{"compound": "MgInAlO4", "space_group": "Imma", "method": "MACE-MPA-0 (machine-learned potential)", "energy of formation [eV per atom]": -2.51}
{"compound": "Zn3Se2Te", "space_group": "P3m1", "method": "PBEsol", "density [g/cm³]": 5.502, "mean distance to the nearest neighbour [Å]": 2.471, "lattice constant a [Å]": 4.083, "lattice constant c [Å]": 20.14, "mean distance from the Zn site to its 4 nearest neighbours [Å]": 2.508}